DFT results

With r²SCANh, we obtain for Pa3InN6 in Cmc2_1, No. 36 an enthalpy of formation of -1.6 eV/atom.
Calculations on Nb4C3O2 in P-3m1, No. 164 with r²SCAN yield an enthalpy of formation of -1.2 eV/atom.
Calculations on Sc2C in P-3m1, No. 164 with r²SCAN yield an enthalpy of formation of -0.6 eV/atom.
Calculations on In2MgN2 in R-3m, No. 166 with r²SCAN+rVV10 yield an enthalpy of formation of -0.4 eV/atom.
Calculations on Al4FeMo2B2 in Pmmn, No. 59 with r²SCAN yield an enthalpy of formation of -0.4 eV/atom.
Calculations on pyrite-type SnO2 in Pa-3 with HSE06 yield an enthalpy of formation of -1.6 eV/atom. Measurements on SnO2 (tetragonal, P42/mnm) find a formation enthalpy of -580.7 kJ/mol (298 K).
Calculations on InZnCdLiTe4 in I-4, No. 82 with r²SCAN yield an enthalpy of formation of -0.7 eV/atom.
Calculations on NiRb5O4 in Pbca, No. 61 with r²SCAN+U yield an enthalpy of formation of -1.2 eV/atom.
With HSE06, we obtain for Te8S in C2, No. 5 an enthalpy of formation of 0.0 eV/atom.
With r²SCAN, we obtain for GeO in R3, No. 146 an enthalpy of formation of -1.2 eV/atom. In experiments on GeO (phase not stated), the formation enthalpy is -261.9 kJ/mol, or -1.357 eV/atom (298 K).
Calculations on wurtzite-derived orthorhombic SnZnN2 in Pna2_1, No. 33 with r²SCAN+rVV10 yield an enthalpy of formation of -0.2 eV/atom.
Calculations on BeB2S4 in I-42m, No. 121 with r²SCAN yield an enthalpy of formation of -0.6 eV/atom.